{"formula": "ordered As2Te1.5Se1.5", "sg": "Cm", "xc": "r2SCAN+rVV10", "ΔHf [eV per atom]": -0.06}
{"formula": "Ti3NbAl2", "sg": "P-3m1", "xc": "r²SCAN", "ΔHf [eV per atom]": -0.36}
{"formula": "Ba6IrAu", "sg": "C2/m", "xc": "r²SCAN", "ΔHf [eV per atom]": -0.35}
{"formula": "langasite-type Ba3Ga3TaSi2O14", "xc": "HSE06", "ΔHf [eV per atom]": -2.78}